First-principles data

We ran ωB97M-V/SMD//B3LYP-D4 with no outer waters on the [VF(H₂O)₅]2+ cation in aqueous media (octahedral, triplet) and found that its Wiberg bond order from V to F is 0.70, its lowest Wiberg bond order from V to water is 0.32 and its highest Wiberg bond order from V to water is 0.38.
When aqueous [VOF4]²⁻ (distorted square pyramidal, doublet) is calculated with ωB97M-V/SMD//B3LYP-D4 with no outer waters, the Wiberg bond order from V to F is 0.47 and the Wiberg bond order from V to oxo is 1.85.
When [VF(H₂O)₅]+ in aqueous media (octahedral, quartet) is calculated with ωB97M-V/SMD//B3LYP-D4 with no outer waters, the Wiberg bond order from V to F is 0.37, the lowest Wiberg bond order from V to water is 0.21 and the highest Wiberg bond order from V to water is 0.23.